bare Si(100)-p(2×2) surface with asymmetric dimers, one impact of a neutral 12 eV He atom, incident along the normal, aimed at a point 0.1 Å from the middle of the widest gap between the top atoms, on a line that passes 2.00 Å from Si 1.4 Å below the top and 0.10 Å from Si 2.7 Å below the top, slab at 0 K, at the moment of the greatest force on the projectile by r2SCAN molecular dynamics (remark: one trajectory, not a mean) => force acting on the projectile 28.1 eV/Å, distance r from the incident particle to the nearest Si atom 1.04 Å, projectile depth d below the host's uppermost atom (d < 0 above it) 1.70 Å, kinetic energy of the projectile 0.25 eV